Calculated properties

DFT (r2SCAN) predicts that a (010) slab of orthorhombic Ga3NPAs (Imm2) (d_slab = 5.5 Å) has a γ_surf of 0.89 J/m². DFT-PBEsol gives the neutral Zn vacancy (site 1 of 2) in monoclinic CaPt2Zn (C2/m) (supercell size: 36 atoms) (remark: doubtful: it relaxed to a cell whose proportions differ from the given one's by over 8%) a D(E) averaged from about 0.4 eV below to about 0.4 eV above E_F of 0.400 states/eV per atom.